First-principles data

* Hf3NbZn12 (space group P4/mmm): r²SCAN stiffness coefficient c11 145 GPa, stiffness coefficient c12 111 GPa, stiffness coefficient c13 101 GPa, stiffness coefficient c33 148 GPa, stiffness coefficient c44 84.7 GPa, stiffness coefficient c66 87.3 GPa
* Y6As3PS2 (space group C2/m): r²SCAN stiffness coefficient c44 86.4 GPa, stiffness coefficient c55 52.0 GPa, stiffness coefficient c66 49.2 GPa, stiffness coefficient c15 17.2 GPa, stiffness coefficient c25 -9.3 GPa, stiffness coefficient c35 -7.2 GPa
* LaAl(PO4)2 (space group P-3): r²SCAN stiffness coefficient c11 145 GPa, stiffness coefficient c12 -1.9 GPa, stiffness coefficient c13 61.6 GPa, stiffness coefficient c33 202 GPa, stiffness coefficient c44 75.7 GPa, stiffness coefficient c14 11.7 GPa
* MgZnS2 (space group Pmn21): r²SCAN stiffness coefficient c11 106 GPa, stiffness coefficient c12 53.0 GPa, stiffness coefficient c13 43.3 GPa, stiffness coefficient c22 107 GPa, stiffness coefficient c23 46.6 GPa, stiffness coefficient c33 113 GPa
* C14H12O4 (space group P-1): r2SCAN+rVV10 stiffness coefficient c11 21.5 GPa, stiffness coefficient c12 14.2 GPa, stiffness coefficient c13 16.7 GPa, stiffness coefficient c22 24.8 GPa, stiffness coefficient c23 26.3 GPa, stiffness coefficient c33 58.8 GPa
* Zr2TiS6 (space group C2/m): r2SCAN+rVV10 stiffness coefficient c11 39.2 GPa, stiffness coefficient c12 15.9 GPa, stiffness coefficient c13 29.3 GPa, stiffness coefficient c22 145 GPa, stiffness coefficient c23 22.0 GPa, stiffness coefficient c33 104 GPa
* Y3Zr2NbN6 (space group C2/m): r²SCAN stiffness coefficient c46 18.8 GPa
* CrPSe3 (space group P21/m): r2SCAN+rVV10 stiffness coefficient c46 1.0 GPa
* Cr2O(PO4) (space group C2/c): r2SCAN+U stiffness coefficient c44 85.2 GPa, stiffness coefficient c55 106 GPa, stiffness coefficient c66 73.7 GPa, stiffness coefficient c15 26.7 GPa, stiffness coefficient c25 -8.2 GPa, stiffness coefficient c35 9.3 GPa
* Pd2GeSi (space group P21/m): r²SCAN stiffness coefficient c44 68.9 GPa, stiffness coefficient c55 92.9 GPa, stiffness coefficient c66 77.1 GPa, stiffness coefficient c15 6.0 GPa, stiffness coefficient c25 1.1 GPa, stiffness coefficient c35 -9.3 GPa
* Ir4Al (space group I4/m): r²SCAN stiffness coefficient c11 470 GPa, stiffness coefficient c12 246 GPa, stiffness coefficient c13 229 GPa, stiffness coefficient c33 446 GPa, stiffness coefficient c44 195 GPa, stiffness coefficient c66 183 GPa
* WNi6Al (space group P4/mmm): r²SCAN stiffness coefficient c11 326 GPa, stiffness coefficient c12 185 GPa, stiffness coefficient c13 187 GPa, stiffness coefficient c33 314 GPa, stiffness coefficient c44 137 GPa, stiffness coefficient c66 140 GPa
* silver(III) oxide (space group Fdd2): r²SCAN stiffness coefficient c44 53.9 GPa, stiffness coefficient c55 26.0 GPa, stiffness coefficient c66 58.1 GPa
* C12H12CdCl2N2O2 (space group P-1): r2SCAN+rVV10 stiffness coefficient c24 12.6 GPa, stiffness coefficient c25 -6.8 GPa, stiffness coefficient c26 -3.3 GPa, stiffness coefficient c34 5.7 GPa, stiffness coefficient c35 -9.7 GPa, stiffness coefficient c36 0.2 GPa
* La4Bi2O9 (space group P1): r²SCAN stiffness coefficient c24 4.6 GPa, stiffness coefficient c25 8.3 GPa, stiffness coefficient c26 5.7 GPa, stiffness coefficient c34 -0.2 GPa, stiffness coefficient c35 10.6 GPa, stiffness coefficient c36 6.2 GPa
* Na2Cd3(P2O7)2 (space group P-1): r²SCAN stiffness coefficient c11 144 GPa, stiffness coefficient c12 52.7 GPa, stiffness coefficient c13 58.2 GPa, stiffness coefficient c22 89.6 GPa, stiffness coefficient c23 66.2 GPa, stiffness coefficient c33 129 GPa